## SiO2(101) (α-cristobalite) with a surface hydroxyl density of 4.9 nm⁻² in the form of single silanols, etch step (*O)3SiF + HF(g) + H2O(g) → (*O)2SiF2 + *OH + H2O(g) (HF breaking the Si-O back bond, with H2O as the proton's relay; biaxially strained by +4%), surface unit cell of 1.76 nm²
transition-state theory on RPBE//r2SCAN+rVV10 results
remark: r2SCAN+rVV10 missed its lab check on barriers
log10 of the first-order rate constant in s⁻¹ for reaction of the adsorbed reactant at 25 °C: -15.9
log10 of the first-order rate constant in s⁻¹ for reaction of the adsorbed reactant at 250 °C: -4.1
log10 of the first-order rate constant in s⁻¹ for reaction of the adsorbed reactant at 600 °C: 2.1